First-principles data

Task: estimate the DFT-PBEsol result for CaCoMnGe2 in I-4m2, no. 119.
Answer: lowest q = 0 optical phonon frequency ν_opt (minus sign if imaginary) 117.8 cm⁻¹

Q: What does DFT-PBEsol give for a Mn_Fe center in L12-ordered Fe3Pt (1-in-24 replacement)?
A: The N(E) within ~0.4 eV of EF is 1.275 states/eV per atom, the spin polarization near EF is -21.80 %, the cell spin magnetic moment is 64.92 μ_B and the largest on-site spin moment is 2.985 μ_B.